Calculated properties

Task: estimate the PBEsol result for Nb2S5 [I4/mmm, #139] (at 2 GPa).
Answer: dilatation ΔV/V -3.695 %

Q: What does PBE give for LiBS2 [R3m, #160] (at 6 GPa)?
A: The dilatation ΔV/V is -8.113 %.

Task: estimate the PBEsol result for Ga3AlN4 [P3m1, #156] (at 20 GPa).
Answer: dilatation ΔV/V -8.296 %

Q: What does PBE give for ScGa2AlN4 [P3m1] (at 4 GPa)?
A: The dilatation ΔV/V is -2.314 %.

Task: estimate the PBEsol result for anatase (TiO2) (at 9 GPa).
Answer: dilatation ΔV/V -4.675 %

Task: estimate the PBEsol result for InGaN2 [P3m1, #156] (at 6 GPa).
Answer: dilatation ΔV/V -3.537 %

Q: What does PBE+D3(BJ) give for AlBNAs [P-6m2, #187] (at 4.5 GPa)?
A: The dilatation ΔV/V is -9.716 %.

Task: estimate the PBE result for chalcopyrite MgSiN2 (at 2.5 GPa).
Answer: dilatation ΔV/V -1.397 %

Q: What does PBE give for TiTaW2N4 [P3m1, #156] (at 6 GPa)?
A: The dilatation ΔV/V is -2.378 %.

Task: estimate the PBEsol result for SnSi7Ge8 [P-4m2] (at 4 GPa).
Answer: dilatation ΔV/V -4.546 %

Q: What does LDA give for GeSb2Se4 [I-4m2, #119] (at 2 GPa)?
A: The dilatation ΔV/V is -3.016 %.

Q: What does PBEsol give for CsAgO [I4/mmm, #139] (at 2 GPa)?
A: The dilatation ΔV/V is -7.005 %.

Q: What does PBE give for ZrHfO4 [P-4m2, #115] (at 9 GPa)?
A: The dilatation ΔV/V is -4.609 %.

Q: What does PBEsol give for CoAl2 [P-3m1, #164] (at 4 GPa)?
A: The dilatation ΔV/V is -2.959 %.

Task: estimate the PBE result for SnAl2HfO6 [P4/mmm] (at 2 GPa).
Answer: dilatation ΔV/V -1.005 %

Task: estimate the PBE result for Pd4GeSi [P-6m2, #187] (at 6 GPa).
Answer: dilatation ΔV/V -3.459 %

Task: estimate the PBEsol result for Fe2CoNi [P4/mmm, #123] (at 2.5 GPa).
Answer: dilatation ΔV/V -1.139 %

Task: estimate the rev-vdW-DF2 result for SnMgS2 [P4mm, #99] (at 4 GPa).
Answer: dilatation ΔV/V -12.71 %

Task: estimate the PBEsol result for tetragonal BaNi2As2 (at 4 GPa).
Answer: dilatation ΔV/V -4.860 %

Q: What does PBEsol give for ZrRuSi [P-62m, #189] (at 12 GPa)?
A: The dilatation ΔV/V is -5.070 %.

Task: estimate the PBE result for HfZr3S8 [P-42m, #111] (at 3 GPa).
Answer: dilatation ΔV/V -2.826 %

Task: estimate the r²SCAN result for SrAl2TiO6 [R32, #155] (at 5 GPa).
Answer: dilatation ΔV/V -2.701 %

Q: What does r²SCAN give for Sn2CGe [P-4m2, #115] (at 6 GPa)?
A: The dilatation ΔV/V is -6.234 %.

Task: estimate the PBEsol result for ScInN2 [I41/amd, #141] (at 15 GPa).
Answer: dilatation ΔV/V -6.468 %